DFT results

According to r2SCAN with semicore states, an O atom (bonded to 2 In and 2 Ga at 1.87 to 2.38 Å) in non-crystalline InGaZnO4 (no defects, quench #3) (remark: such values missed their lab check; a learned potential made the glass) has a ¹⁷O C_Q of -1.78 MHz. According to r2SCAN, an O atom (neighbours Zn at 1.93 Å (which has 3 O), In at 2.07 Å (4 O), In at 2.10 Å (6 O); 2.83 Å from the defect) at an O vacancy holding one H (charge -1; as H on metal; the missing O was bonded to 3 In and 1 Zn; nearest metals In at 1.9 Å, Zn at 2.3 Å, In at 2.3 Å, In at 2.5 Å and In at 3.7 Å) in amorphous 5:1:3 indium-gallium-zinc oxide (remark: such values missed their lab check; a learned potential made the glass; it may ionize in a larger cell; metals trap two of the electrons, and in HSE06 such forms are almost never as stable as charge +1; the sign means little, as η is near 1) has a ¹⁷O C_Q of -3.64 MHz and an EFG asymmetry parameter η of 0.91. According to LAK on r2SCAN geometries, an O atom (bonded to 2 In and 2 Zn; 3.09 Å from the defect) at an O vacancy holding one H (charge -1; as H on metal; the missing O was bonded to 1 In and 3 Zn; nearest metals In at 1.4 Å, Zn at 1.8 Å, Zn at 2.1 Å, Zn at 2.7 Å and Zn at 3.3 Å) in amorphous indium zinc oxide with an atomic In:Zn ratio of 1:3 (remark: such values missed their lab check; a learned potential made the glass; it may ionize in a larger cell; metals trap two of the electrons, and in HSE06 such forms are almost never as stable as charge +1; the sign means little, as η is near 1) has a ¹⁷O C_Q of 1.44 MHz. At the HSE06 on r2SCAN geometries level, an O atom (bonded to 1 Ga and 2 Zn; 2.71 Å from the defect) at an O vacancy holding one H (charge +1; as H on metal; the missing O was bonded to 1 In, 1 Ga and 2 Zn; nearest metals Zn at 1.9 Å, Ga at 1.9 Å, In at 2.2 Å, Zn at 2.4 Å and In at 3.4 Å) in amorphous 1:1:2 indium-gallium-zinc oxide (remark: such values missed their lab check; a learned potential made the glass) shows a ¹⁷O C_Q of 3.92 MHz. According to LAK on r2SCAN geometries, an O atom (bonded to 3 Ga at 1.84 to 1.96 Å) in amorphous Ga2O3 (defect-free, quenched sample 4) (remark: such values missed their lab check; a learned potential made the glass) has a ¹⁷O C_Q of 5.43 MHz. At the r2SCAN level, an O atom (bonded to 1 In and 2 Ga at 1.88 to 2.08 Å) in amorphous 2:2:1 indium-gallium-zinc oxide (no defects, quench #7) (remark: such values missed their lab check; a learned potential made the glass) shows a ¹⁷O C_Q of 3.34 MHz and an EFG asymmetry parameter η of 0.16. At the r2SCAN level, an O atom (bonded to 3 In and 1 Zn; 2.48 Å from the defect) at an O vacancy holding two H (charge 0; as two H on metals; the missing O was bonded to 2 In and 1 Ga; nearest metals Ga at 1.8 Å, In at 2.1 Å, In at 2.4 Å, Ga at 3.4 Å and Zn at 3.5 Å) in amorphous 3:1:2 indium-gallium-zinc oxide (remark: such values missed their lab check; a learned potential made the glass) shows a ¹⁷O C_Q of 3.95 MHz and an EFG asymmetry parameter η of 0.44. According to r2SCAN, an O atom (bonded to 4 In; 3.69 Å from the defect) at an O vacancy (charge 0; the missing O was bonded to 4 In; nearest metals In at 2.0 Å, In at 2.0 Å, In at 2.4 Å, In at 2.7 Å and In at 4.0 Å) in amorphous In2O3 (remark: such values missed their lab check; a learned potential made the glass; it may ionize in a larger cell) has a ¹⁷O C_Q of -1.89 MHz and an EFG asymmetry parameter η of 0.27.